{"formula": "Ir(CH₂CHCH₂)₂* + H* → Ir(CH₂CHCH₂)* + CH₃CHCH₂* step on the (100) surface of Ir", "xc": "optB88-vdW//rev-vdW-DF2", "remark": "the same calculation in rev-vdW-DF2 missed its lab check; only an estimate, as no saddle converged", "activation barrier from the separately adsorbed reactants [eV]": 1.43}
{"formula": "zircon-type ZrSiO₄", "case": "hydrogen interstitial defect (Hᵢ), charge +1, C1 symmetry, local vibrational mode: the highest of 4, mainly a stretch of O-H", "xc": "r2SCAN", "remark": "rough, as the stretch pulls hard on its neighbours", "harmonic wavenumber [cm-1]": 3194, "harmonic wavenumber (D in place of the defect's H) [cm-1]": 2326, "harmonic wavenumber (¹⁸O in place of ¹⁶O at an O 1.00 Å from the defect's H) [cm-1]": 3183}
{"formula": "amorphous Ga2O3", "case": "Ga atom (bonded to 5 O; 2.88 Å from the defect) at interstitial H (charge -1; as a hydroxyl; nearest metals Ga at 2.5 Å, Ga at 2.5 Å, Ga at 2.7 Å, Ga at 2.9 Å and Ga at 3.1 Å)", "xc": "r2SCAN", "remark": "not checked against measurements; a learned potential made the glass; metals trap two of the electrons; without the cell's charged background, about 0.2 eV higher per unit of positive charge; with the core hole its sign may differ", "initial-state Ga 1s binding-energy shift (relative to its element's mean in the defect-free film) [eV]": 0.13, "initial-state Ga 1s binding-energy shift (relative to the same atom without the defect) [eV]": 0.09}
{"formula": "amorphous gallium zinc oxide with an atomic Ga:Zn ratio of 1:1", "case": "O atom (bonded to 1 Ga and 2 Zn; 3.81 Å from the defect) at interstitial H (charge -1; as a hydroxyl; nearest metals Zn at 2.4 Å, Ga at 2.4 Å, Zn at 2.4 Å, Zn at 2.6 Å and Ga at 3.2 Å)", "xc": "HSE06 on r2SCAN geometries", "remark": "such values missed their lab check; a learned potential made the glass; metals trap two of the electrons; includes a lasting rearrangement of the glass; the sign means little, as η is near 1", "quadrupole coupling C_Q of ¹⁷O [MHz]": 5.28}
{"formula": "8-formula-unit perovskite CaTiO₃ cell containing 2 Er in place of Ti and 1 vacant O site", "case": "lowest arrangement found, stress-free, space group P1, pseudocubic axes a ≤ b ≤ c", "xc": "PBEsol", "remark": "not checked against measurements", "lattice constant a [Å]": 3.851, "lattice constant b [Å]": 3.862, "lattice constant c [Å]": 3.989, "volume per formula unit [Å³]": 59.33, "mean bond angle at the anions that join octahedra [degrees]": 147.9, "largest deviation of a cell angle from 90° [degrees]": 0.4}
{"formula": "hydroxylated α-cristobalite SiO₂(101) with 4.9 single silanols per nm²", "case": "reaction O-Sb(NMe2)2* + H2S → O-Sb(NMe2)(SH)* + HNMe2 (co-reactant's ligand exchange; following O-H* + Sb(NMe2)3 → O-Sb(NMe2)2* + HNMe2; the grafted Sb is bonded to one O of the surface), 1.63 nm² cell", "xc": "transition-state theory on r2SCAN+rVV10", "remark": "this method missed its lab check on barriers", "log10 of the rate of crossing the barrier in s⁻¹ (from the gas at 1 Torr, per free site, 100 °C)": 3.4, "log10 of the rate of crossing the barrier in s⁻¹ (from the gas at 1 Torr, per free site, 200 °C)": 3.0, "log10 of the rate of crossing the barrier in s⁻¹ (from the gas at 1 Torr, per free site, 300 °C)": 2.8, "log10 of the rate of crossing the barrier in s⁻¹ (from the gas at 1 Torr, per free site, 400 °C)": 2.7, "log10 of the rate constant of crossing the barrier in s⁻¹ (from the adsorbed state, 100 °C)": 8.4, "log10 of the rate constant of crossing the barrier in s⁻¹ (from the adsorbed state, 200 °C)": 9.1}
{"formula": "initially clean Mo(110) with 10.7 H atoms added per nm²", "case": "recoil ejection of Mo from the surface, kick along the outward normal to the Mo atom, which has 10 Mo-Mo and 3 Mo-H bonds to the surface and lies 1.06 Å below the highest atom, 0.84 nm² cell at 0 K, one trajectory after a recoil of 8.651 eV", "xc": "r2SCAN molecular dynamics", "magnetic moment within the Mo's atomic spheres (at 134.95 fs) [μB]": 4.44, "magnetic moment within the Mo's atomic spheres (at 176.72 fs) [μB]": 4.51, "magnetic moment within the Mo's atomic spheres (at 229.45 fs) [μB]": 4.55}
{"formula": "In-Ga-Zn oxide (amorphous, 5:1:6 metal atomic ratio)", "case": "Ga atom (bonded to 4 O; 2.89 Å from the defect) at interstitial H (charge +1; as a hydroxyl; nearest metals In at 2.6 Å, Zn at 2.7 Å, In at 2.8 Å, In at 2.8 Å and Ga at 2.9 Å)", "xc": "r2SCAN", "remark": "such values missed their lab check; a learned potential made the glass; the sign means little, as η is near 1", "quadrupole coupling C_Q of ⁷¹Ga [MHz]": 11.2, "field-gradient asymmetry η": 0.90}
{"formula": "Cr on W's site in free-standing monolayer WSSe (Janus 2H)", "xc": "rev-vdW-DF2", "most stable charge with Fermi level in mid gap [e]": 0.00}
{"formula": "monoclinic hafnium oxide", "sg": "P2₁/c", "case": "copper–barium defect pair (Cuᵢ–Ba_Hf), charge 0, spin 1/2, about C1 symmetry, nucleus: O with 1 Cu at 1.90 Å, 2 Hf at 2.02 to 2.13 Å and 1 Ba at 2.46 Å, 1.9 Å from the atom with the most spin", "xc": "r2SCAN on HSE06 geometries", "quadrupole coupling eQVzz/h of ¹⁷O [MHz]": -4.57, "net spin on the atom (in its Voronoi cell) [electrons]": 0.100}
{"formula": "diffusion of the Si self-interstitial along the coincidence interface of B20 CoSi(001) with TiN(001)", "case": "matched at 4:9 surface cells, rotated by 0°, TiN strained by -2.4% and -2.4%", "xc": "r2SCAN", "remark": "this method missed its lab check; an idealized interface; the host has moments that may be an artifact; not relaxed in its magnetic state; the defect's lowest form includes an antisite, and might come apart; r2SCAN probably overstates its magnetism; the interface was relaxed in a higher electronic state", "segregation energy from the same defect in bulk CoSi (negative if bound) [eV]": -4.59}
{"formula": "θ-alumina", "sg": "C2/m", "case": "nitrogen–nitrogen defect pair (N_O–N_O), charge +1, spin 1/2, on the O site with 3 Al at a mean 1.79 Å and the O site with 3 Al at a mean 1.79 Å, about C2h symmetry, nucleus: O with 3 Al at 1.73 to 1.91 Å, 3.22 Å from the atom with the most spin, mean of 4 alike", "xc": "r2SCAN on HSE06 geometries", "remark": "this charge is never the stable one", "quadrupole coupling eQVzz/h of ¹⁷O [MHz]": 3.06, "net spin on the atom (in its Voronoi cell) [electrons]": 0.003}
{"formula": "amorphous HfO2 on amorphous InGa3Zn2O8", "case": "added F atom (bonded to 3 Hf at 2.20 to 2.31 Å; 2.1 Å into the amorphous HfO2 from the interface) at an O vacancy with added 2 F (charge 0; 1.4 Å into the amorphous HfO2 from the interface) in a stack", "xc": "HSE06 ΔSCF", "remark": "atoms' shifts narrowly missed their lab check; one small model of the interface; includes a wider rearrangement of the stack", "core-level F 1s binding energy (on a scale that puts the mean O 1s line of the amorphous HfO2 at 531 eV, calibrated to one measured line of each element) [eV]": 686.44}
{"formula": "gaseous WO2(OH)(OtBu)", "case": "name: (tert-butoxo)(hydroxo)dioxotungsten", "xc": "G0W0@ωB97X-D3(BJ)//ωB97X-D3(BJ)", "remark": "not checked against measurements", "binding energy of occupied level 1 (counted from the highest, with levels of like energy grouped) [eV]": 11.0, "binding energy of occupied level 2 (counted from the highest, with levels of like energy grouped) [eV]": 11.4, "binding energy of occupied level 3 (counted from the highest, with levels of like energy grouped) [eV]": 11.8, "binding energy of occupied level 4 (counted from the highest, with levels of like energy grouped) [eV]": 12.3, "binding energy of occupied level 5 (counted from the highest, with levels of like energy grouped) [eV]": 12.7, "binding energy of occupied level 6 (counted from the highest, with levels of like energy grouped) [eV]": 13.1}
{"formula": "electron-impact ion-pair formation from gas-phase FeI(CO)₃ producing FeI(CO)₂⁻ and CO⁺", "xc": "CCSD(T)//ωB97X-D3(BJ)", "remark": "not checked against measurements; some of this molecule's thresholds have a large triples correction; a ground state's spin is unsure", "thermochemical threshold energy at 0 K [eV]": 12.77}
{"formula": "N in place of O at the head-to-tail 90° domain wall on (101) in tetragonal PbTiO3", "case": "charge -1, defect at (0.5, 0, 0.5) of the non-polar parent's cell, one defect per 89 Å² of wall", "xc": "r2SCAN+rVV10", "shortest bond of N (at its best place at the wall) [Å]": 1.93, "Bader charge of N (at its best place at the wall) [e]": -1.50, "shortest bond of N (in its preferred domain) [Å]": 1.93, "Bader charge of N (in its preferred domain) [e]": -1.50}
{"formula": "amorphous indium gallium oxide with an atomic In:Ga ratio of 1:5", "case": "Ga atom (bonded to 5 O; 3.94 Å from the defect) at an O vacancy holding one H (charge -1; as H on metal; the missing O was bonded to 1 In and 2 Ga; nearest metals Ga at 1.3 Å, Ga at 2.0 Å, In at 2.2 Å, Ga at 3.5 Å and Ga at 3.6 Å)", "xc": "HSE06 on r2SCAN geometries", "remark": "such values missed their lab check; a learned potential made the glass; metals trap two of the electrons, and in HSE06 such forms are almost never as stable as charge +1", "quadrupole coupling C_Q of ⁷¹Ga [MHz]": 22.0}
{"formula": "In-Ga-Zn oxide (amorphous, 3:1:1 metal atomic ratio)", "case": "In atom (bonded to 6 O at 2.13 to 2.24 Å), defect-free, quenched sample 8", "xc": "r2SCAN", "remark": "such values missed their lab check, which had only other elements; a learned potential made the glass", "quadrupole coupling C_Q of ¹¹⁵In [MHz]": 159, "field-gradient asymmetry η": 0.14}
{"formula": "rutile tin dioxide", "sg": "P4₂/mnm", "case": "osmium dopant on a tin site (Os_Sn), charge +3, spin 1/2, about D2h symmetry, nucleus: Os with 6 O at 1.85 to 1.89 Å, part of the defect and with the most spin", "xc": "r2SCAN on HSE06 geometries", "net spin on the atom (in its Voronoi cell) [electrons]": 0.626}
{"formula": "reaction Rh(EtCp)(cod)* → Rh(EtCp)* + cod* on Rh(111) precovered with 1.3 (EtCp) per nm²", "case": "1.57 nm² cell, cod: 1,5-cyclooctadiene", "xc": "optB88-vdW//rev-vdW-DF2", "remark": "the same calculation in rev-vdW-DF2 missed its lab check on clean surfaces' barriers; DFT didn't follow the whole path; the clean surface's value is doubtful", "energy of the transition state less that on the clean surface, both relative to the gas [eV]": 0.08}
{"formula": "H-transfer step from adsorbed Ni(C₂H₅)Cl to the Ni(111) surface, Ni(C₂H₅)Cl* → Ni(C₂H₄)Cl* + H*", "xc": "optB88-vdW//rev-vdW-DF2", "remark": "the same calculation in rev-vdW-DF2 missed its lab check", "activation barrier from the adsorbed reactant [eV]": 0.66}
{"formula": "B at the coincidence boundary between Ir (111) and TiN (001)", "case": "one solute atom per 1.02 nm², matched at 16:11 surface cells, rotated by 4.3°, TiN strained by 3.6% and 0.3%", "xc": "r2SCAN", "remark": "not checked against measurements; an idealized interface, with no sites tried inside the TiN", "free-surface segregation energy from an interstitial site in bulk Ir (negative if bound) (solute on the Ir fracture surface) [eV]": -1.36}
{"formula": "NbN", "sg": "P-6m2", "case": "Ir migration by the vacancy mechanism, on Nb's site, paired with a vacancy of Nb", "xc": "RPBE on r2SCAN geometries", "remark": "not checked against measurements", "solute-vacancy binding energy (positive if they attract) [eV]": 1.47}
{"formula": "gas-phase dissociative ionization e⁻ + RhCp(OH2) → Rh(OH2) + Cp⁺ + 2 e⁻", "xc": "CCSD(T)//ωB97X-D3(BJ)", "remark": "not checked against measurements; a ground state's spin is unsure", "thermochemical threshold energy at 0 K [eV]": 12.07}